At the r²SCAN level, Hg3Zn3SSe5 (space group P3m1) shows a volume per atom of 25.5 Å^3/atom.

At the MGGAC level, AuPdV<sub>2</sub>S<sub>4</sub> (space group P312) shows a N(E) within ~0.4 eV of E<sub>F</sub> of 0.461 states/eV per atom.